Calculated properties

Q: What does SevenNet-l3i5 (machine-learned potential) give for RuCo2NiSi8 (P2/m) (-2.4% biaxial strain in the (100) plane)?
A: The energy relative to the unstrained structure is 6.878 meV/atom and the mean in-plane stress σ∥ (positive = tensile) is -3.073 GPa.

Q: What does DFT-PBEsol give for HfMoN2 (#164)?
A: The volume per atom is 11 Å³ per atom.

Task: estimate the DFT-r2SCAN result for Heusler MnNi2Ge (#225).
Answer: magnetic moment per atom 1.1 μB per atom

Q: What does SevenNet-l3i5 (machine-learned potential) give for Ga2PBi (#160) (-1% strain applied along the [0001] axis)?
A: The volume per atom is 26 Å³ per atom.